[DFT (r2SCAN)] SnPd5P (space group P4/mmm, #123), neutral palladium vacancy, Wyckoff position 1a at (0, 0, 0), Pd-rich limit: unrelaxed formation energy E_f = 1.15 eV, ΔM_net = 0.0 μB
[r2SCAN+rVV10] ThS2Br2 (space group P-1): 1L electron affinity = 3.76 eV, monolayer thickness excluding van der Waals radii = 4.15 Å, basal spacing of the crystal = 6.53 Å, shortest interatomic distance between layers = 3.56 Å
[hybrid DFT (HSE06)] monoclinic HfO2 (space group P21/c), S on O's site next to W on Hf's site (remark: some electrons of S_O–W_Hf(-3) may be the host's own; some electrons of S_O–W_Hf(-4) may be the host's own; a level of S_O–W_Hf may be missing): transition level ε(4-/3-) measured from the VBM = 5.52 eV, transition level ε(4-/3-) measured down from the CBM = 0.17 eV
[DFT (r2SCAN)] wurtzite GaN (space group P63mc), Zn on Ga's site next to interstitial Ga (remark: Zn_Ga–Ga_i(+2) has rearranged away from the named sites): binding energy (energy released on pairing) for Zn_Ga′ + Ga_i^••• → (Zn_Ga-Ga_i)^•• = 3.45 eV
[DFT (r2SCAN)] Fe5Al6 (space group Immm), (001) surface, ending in Fe over 2 Al: sphere-integrated magnetic moment of the topmost iron atoms = 2.39 μB
[r2SCAN with HSE06 band edges] Lu2O2(O2) (space group C2/m), C on O's site, site 4i at 0.4 0 0.55: transition level ε(-/2+) measured from the VBM = 1.45 eV, transition level ε(-/2+) measured down from the CBM = 4.47 eV, transition level ε(2-/-) measured from the VBM = 3.18 eV, transition level ε(2-/-) measured down from the CBM = 2.75 eV
[DFT (r2SCAN)] SnNi2P (space group Pnma, #62), (201) surface plane, outermost layer Sn, subsurface Ni: displacement of surface tin atoms away from the middle of the slab = -0.04 Å
[r2SCAN with HSE06 band edges] Zn2MgSe3 (space group Cc, #9), selenium vacancy, under growth conditions most conducive to the defect, on the 4a site at (0.39, 0.08, 0.13) (remark: further charges may be stable): formation energy at the VBM for charge state +2 = -0.84 eV, formation energy at the VBM for charge state +1 = 1.12 eV, formation energy at the VBM for charge state 0 = 2.34 eV, formation energy at the VBM for charge state -1 = 5.02 eV, formation energy at the VBM for charge state -2 = 7.67 eV